DFT results

compound, case, method, saddle-point distance R(Si···Ga) of the bond formed in the reaction [Å], saddle-point distance R(Si···P) of the bond formed in the reaction [Å], Si-Si distance at the transition state (a bond that the reaction breaks) [Å]
adsorbate-free GaP(001)-2×4 with mixed dimers, "reaction Si2H6(g) → SiH3* + SiH3* (dissociative adsorption; SiH3 goes to the Ga atom and SiH3 to the P atom) at the two atoms of one dimer (bare Ga and bare P), 2.36 nm² cell", r2SCAN+rVV10, 2.96, 2.39, 2.55